{"formula": "LaAgSe2", "sg": "No. 10", "xc": "PET-OMat-S (machine-learned potential)", "compression modulus [GPa]": 41}
{"formula": "TaPtAl2", "sg": "No. 65", "xc": "DFT (r2SCAN)", "volume [A^3/atom]": 15.5}
{"formula": "Zr3Ti6C2N", "sg": "No. 12", "xc": "DFT (r2SCAN)", "volume [A^3/atom]": 15.6}
{"formula": "Si4Ge3Sn", "sg": "No. 160", "xc": "r²SCAN+SOC", "density of states within about 0.2 eV of the Fermi energy [states/eV per atom]": 0.069}